First-principles data

Q: What does r2SCAN give for Bi3O2F5 (No. 62)?
A: The electrons per atom (filled shells, Bi 6s) is 1.8, the band centre from the valence band top (filled shells, Bi 6s) is -7.59 eV, the electrons per atom (filled shells, Bi 6p) is 1.1, the band centre from the valence band top (filled shells, Bi 6p) is -3.67 eV, the electrons per atom (filled shells, O 2p) is 5.0 and the band centre from the valence band top (filled shells, O 2p) is -2.03 eV.

Task: estimate the r²SCAN+rVV10 result for PtPS (Pbcn).
Answer: mean Bader charge (Pt) 0.02 e, mean Bader charge (P) 0.49 e and mean Bader charge (S) -0.51 e

Task: estimate the r2SCAN result for NaCu2NbS4 (sodium copper niobium sulfide) (No. 40).
Answer: electron mass (along a) 0.94 m_e, electron mass (along c) 2.0 m_e and electron mass (along b) 48 m_e

Task: estimate the r²SCAN+rVV10 result for FrCeAuTe3 (francium cerium gold telluride) (No. 63).
Answer: calculated band gap 0.46 eV

Task: estimate the r²SCAN+rVV10 shifted to the HSE06 gap result for C8H20N6O4S2 (P-1).
Answer: onset of direct absorption at 1 per μm 4.35 eV, calculated onset above band gap 0.11 eV, onset of direct absorption at 10 per μm 6.21 eV, direct absorption at 589 nm 0.00 per μm and efficiency of an ideal solar cell 0.5 μm thick by direct absorption 0.0 %

Task: estimate the r2SCAN result for the Ti-Ni-Ga compound TiNi14Ga (No. 123).
Answer: magnetisation 0.48 T and spin polarisation at Fermi level -74 %

Task: estimate the HSE06 result for CoCrTe4 (P2/m).
Answer: calculated band gap 0.00 eV

Q: What does r2SCAN give for the Hf-Au-In compound HfAu4In (No. 12)?
A: The width of hyperbolic range is 0.00 eV and the mean interband ε2 from 800 to 2500 nm is 37.

Task: estimate the r²SCAN+U result for GdTi2O5 (gadolinium titanium oxide) (No. 55).
Answer: net moment 0.00 μB per atom

Task: estimate the r2SCAN result for the Sr-Ca-Mg compound SrCa5Mg4 (No. 123).
Answer: bulk modulus 22 GPa

Q: What does r²SCAN+rVV10 give for C12H20N6O2 (No. 2)?
A: The bulk modulus is 13 GPa.

Task: estimate the r2SCAN result for the Ti-Mo-Cr compound TiMo4Cr (No. 12).
Answer: log moment slope with log volume 21.2 and hydrostatic bulk modulus 203 GPa

Q: What does r2SCAN give for the Rh-Pt-Cu compound RhPt3Cu2 (No. 123)?
A: The permittivity at 633 nm (ε1) is -15 and the permittivity at 633 nm (ε2) is 22.

Q: What does HSE06 give for Rb3U2O7 (Cmcm)?
A: The calculated band gap is 2.85 eV.

Task: estimate the r²SCAN+rVV10 result for RaB2H6 (R3m).
Answer: field gradient Vzz (Ra) 16.1 ×10²¹ V/m² and field gradient's asymmetry (Ra) 0.00

Q: What does r2SCAN give for Nb3AuC (niobium gold carbide) (No. 63)?
A: The unscreened plasma energy of free electrons is 2.96 eV, the least unscreened plasma energy over polarisations is 2.13 eV, the lowest plasmon is 16.78 eV, the sunlight absorbed by an opaque piece is 41 %, the daylight through a 10 nm film is 18 % and the width of hyperbolic range is 0.00 eV.

Q: What does r2SCAN give for the Sc-Ni-Ir compound Sc2NiIr (No. 123)?
A: The states at the Fermi level is 0.52 per eV per atom.

Task: estimate the r2SCAN result for the Fe-Ni-Al compound Fe3Ni6Al (No. 11).
Answer: resistivity times mean free path along worst axis 17.0 ×10⁻¹⁶ Ω m² and spin polarisation of current 78 %

Task: estimate the r²SCAN shifted to the HSE06 gap+SOC result for NaTlPb2Br6 (sodium thallium lead bromide) (No. 146).
Answer: refractive index at long wavelengths 2.15, electronic permittivity 4.64, refractive index at 589 nm 2.34, birefringence at long wavelengths 0.022, birefringence at 589 nm 0.027 and onset of direct absorption at 1 per μm 2.40 eV

Task: estimate the r2SCAN result for the Ni-Sn compound NiSn4 (No. 123).
Answer: volume 23.7 Å³ per atom

Task: estimate the r²SCAN+rVV10 result for Sr3Rh2Pd2Sb4 (strontium rhodium palladium antimonide) (No. 164).
Answer: interband ε2 (3 eV) 5.6 and interband ε2 (5 eV) 5.9

Task: estimate the r²SCAN+rVV10 result for Cs2Y2PaS6 (C2/m).
Answer: net moment 0.09 μB per atom

Task: estimate the r2SCAN result for YFe2P2 (yttrium iron phosphide) (No. 139).
Answer: net moment 0.00 μB per atom

Q: What does HSE06 give for TlEu(SO4)2 (No. 13)?
A: The calculated least direct gap is 2.73 eV.